vdW-DF-cx predicts that Co2RhSnY2 (C2/m) (same cell size and shape as Y2Co2RhGe) has a density of states N(E) averaged over approximately E_F ± 0.2 eV of 0.829 states/eV per atom. HSE06 gives Se4Te2TiW2 (P3m1) (same cell size and shape as W2CrSe4Te2) a density of states N(E) averaged over approximately E_F ± 0.2 eV of 0.267 states/eV per atom. HSE06 gives GaInTe (P3m1) a density of states N(E) averaged over approximately E_F ± 0.2 eV of 0.221 states/eV per atom, an average electron speed at the Fermi level of 7.116 10⁵ m/s, a polycrystalline shear modulus in the Voigt-Reuss-Hill approximation of 17.16 GPa, a Young's modulus (Voigt–Reuss–Hill average) of 42.26 GPa, an elastic tensor component C11 of 50.67 GPa and an elastic tensor component C12 of 1.17 GPa. SCAN+rVV10 gives HfNbSe2Te2 (P-3m1) a density of states N(E) averaged over approximately E_F ± 0.2 eV of 0.454 states/eV per atom. PBEsol gives CGa2NSc4 (P-3m1) a density of states N(E) averaged over approximately E_F ± 0.2 eV of 0.488 states/eV per atom, a polycrystalline shear modulus in the Voigt-Reuss-Hill approximation of 70.31 GPa, a Young's modulus (Voigt–Reuss–Hill average) of 172.3 GPa, an elastic tensor component C11 of 207.8 GPa, an elastic tensor component C12 of 64.31 GPa and an elastic tensor component C13 of 47.11 GPa. HSE06 predicts that Ge3Pt2SeTe4 (Imm2) has a density of states N(E) averaged over approximately E_F ± 0.2 eV of 0.311 states/eV per atom. LDA gives AsCoLa (I4_1md) (same cell size and shape as LaRhAs) a density of states N(E) averaged over approximately E_F ± 0.2 eV of 1.066 states/eV per atom, a spin polarisation near the Fermi level of -14.83 % and a maximum local spin moment of 0.219 μB. r2SCAN gives ordered Ba0.5Sr0.5 (P-6m2) a density of states N(E) averaged over approximately E_F ± 0.2 eV of 1.422 states/eV per atom, an average electron speed at the Fermi level of 2.487 10⁵ m/s, a free-carrier plasma energy averaged over all directions of 1.906 eV, a Drude plasma frequency for light polarized in the basal plane of 1.792 eV, an intraband plasma energy for polarisation parallel to the c axis of 2.116 eV and an orientation-averaged ρλ product of 37.35 10⁻¹⁶ Ω m². WC gives PdTe4Ti (P-3m1) (remark: doubtful: the average over energy may be far from the value at the Fermi level itself, and can even change the other way) a density of states N(E) averaged over approximately E_F ± 0.2 eV of 0.586 states/eV per atom. revTPSS predicts that L21 Co2GaHf (-2% axial strain in the [111] direction) has a density of states N(E) averaged over approximately E_F ± 0.2 eV of 0.349 states/eV per atom, an average electron speed at the Fermi level of 3.946 10⁵ m/s, a spin polarisation near the Fermi level of 91.94 % and a maximum local spin moment of 0.609 μB. r2SCAN gives AgAlGa2La (I-4m2) a density of states N(E) averaged over approximately E_F ± 0.2 eV of 0.240 states/eV per atom, a free-carrier plasma energy averaged over all directions of 4.053 eV, a Drude plasma frequency for light polarized in the basal plane of 4.408 eV, an intraband plasma energy for polarisation parallel to the c axis of 3.229 eV, an orientation-averaged ρλ product of 22.51 10⁻¹⁶ Ω m² and an ab-plane ρ × λ of 20.77 10⁻¹⁶ Ω m². PBEsol gives AgIn2 (P4/mmm) a density of states N(E) averaged over approximately E_F ± 0.2 eV of 0.326 states/eV per atom, a free-carrier plasma energy averaged over all directions of 7.354 eV, a Drude plasma frequency for light polarized in the basal plane of 7.631 eV, an intraband plasma energy for polarisation parallel to the c axis of 6.766 eV, an orientation-averaged ρλ product of 11.44 10⁻¹⁶ Ω m² and an ab-plane ρ × λ of 11.00 10⁻¹⁶ Ω m². PBEsol predicts that Mo2NbRu (P4/mmm) has a density of states N(E) averaged over approximately E_F ± 0.2 eV of 1.067 states/eV per atom, an average electron speed at the Fermi level of 3.785 10⁵ m/s, a polycrystalline shear modulus in the Voigt-Reuss-Hill approximation of 93.16 GPa, a Young's modulus (Voigt–Reuss–Hill average) of 250.1 GPa, an elastic tensor component C11 of 382.6 GPa and an elastic tensor component C12 of 197.5 GPa. PBEsol gives HfZrCN (I41md) a density of states N(E) averaged over approximately E_F ± 0.2 eV of 0.231 states/eV per atom, a polycrystalline shear modulus in the Voigt-Reuss-Hill approximation of 193.6 GPa, a Young's modulus (Voigt–Reuss–Hill average) of 465.2 GPa, an elastic tensor component C11 of 573.3 GPa, an elastic tensor component C12 of 109.0 GPa and an elastic tensor component C13 of 106.3 GPa. mBEEF predicts that A15 Nb3Si has a density of states N(E) averaged over approximately E_F ± 0.2 eV of 1.260 states/eV per atom. optB86b-vdW predicts that CoInIrSc (F-43m) has a density of states N(E) averaged over approximately E_F ± 0.2 eV of 0.416 states/eV per atom and an average electron speed at the Fermi level of 2.935 10⁵ m/s. HSEsol predicts that CSi9 (R3m) has a density of states N(E) averaged over approximately E_F ± 0.2 eV of 0.017 states/eV per atom. SCAN predicts that Cr7Mo (I4/mmm) (biaxially strained by +2% in the (001) plane, cell otherwise fixed) has a density of states N(E) averaged over approximately E_F ± 0.2 eV of 0.633 states/eV per atom. LDA predicts that ditungsten nitride (W2N) (P6_3/mmc) has a density of states N(E) averaged over approximately E_F ± 0.2 eV of 0.642 states/eV per atom. r²SCAN-L predicts that TaAuAg (P4/nmm) has a density of states N(E) averaged over approximately E_F ± 0.2 eV of 0.419 states/eV per atom. LDA predicts that NTiW (Imma) has a density of states N(E) averaged over approximately E_F ± 0.2 eV of 0.493 states/eV per atom. HSE12 predicts that Pt4Rh3Ru (P4/mmm) has a density of states N(E) averaged over approximately E_F ± 0.2 eV of 0.698 states/eV per atom. optB88-vdW gives CoRuY2Zn (Imm2) a density of states N(E) averaged over approximately E_F ± 0.2 eV of 0.780 states/eV per atom. HISS predicts that C4HfNbTi2 (P4mm) (same cell size and shape as Ti2TaNbC4) has a density of states N(E) averaged over approximately E_F ± 0.2 eV of 0.152 states/eV per atom. N12 predicts that Cd4Se4SnTe (R3m) (same cell size and shape as SnGe4Se4Te) has a density of states N(E) averaged over approximately E_F ± 0.2 eV of 0.153 states/eV per atom. PBEsol predicts that Ta3V (P2/m) has a density of states N(E) averaged over approximately E_F ± 0.2 eV of 1.479 states/eV per atom, an average electron speed at the Fermi level of 3.676 10⁵ m/s, a free-carrier plasma energy averaged over all directions of 7.414 eV and an orientation-averaged ρλ product of 4.608 10⁻¹⁶ Ω m². LDA predicts that Fe4W (I4/mmm) has a density of states N(E) averaged over approximately E_F ± 0.2 eV of 0.790 states/eV per atom, a spin polarisation near the Fermi level of 14.38 % and a maximum local spin moment of 2.439 μB. HSE12 gives Cu2HgZr (Fm-3m) a density of states N(E) averaged over approximately E_F ± 0.2 eV of 0.242 states/eV per atom and an average electron speed at the Fermi level of 7.345 10⁵ m/s. r2SCAN predicts that Ta2V (I4/mmm) has a density of states N(E) averaged over approximately E_F ± 0.2 eV of 1.476 states/eV per atom, an average electron speed at the Fermi level of 4.070 10⁵ m/s, a polycrystalline shear modulus in the Voigt-Reuss-Hill approximation of 53.86 GPa, a Young's modulus (Voigt–Reuss–Hill average) of 148.2 GPa, an elastic tensor component C11 of 282.7 GPa and an elastic tensor component C12 of 150.6 GPa. r²SCAN+rVV10 predicts that CHfNi (P-62m) (remark: doubtful: the average over energy may be far from the value at the Fermi level itself, and can even change the other way) has a density of states N(E) averaged over approximately E_F ± 0.2 eV of 0.252 states/eV per atom. PBEsol predicts that Ag2Cu (P4/nmm) has a density of states N(E) averaged over approximately E_F ± 0.2 eV of 0.280 states/eV per atom. r2SCAN predicts that HfInRu2 (P4/mmm) has a density of states N(E) averaged over approximately E_F ± 0.2 eV of 0.531 states/eV per atom, an average electron speed at the Fermi level of 4.469 10⁵ m/s, a free-carrier plasma energy averaged over all directions of 4.669 eV, a Drude plasma frequency for light polarized in the basal plane of 4.212 eV, an intraband plasma energy for polarisation parallel to the c axis of 5.471 eV and an orientation-averaged ρλ product of 12.40 10⁻¹⁶ Ω m².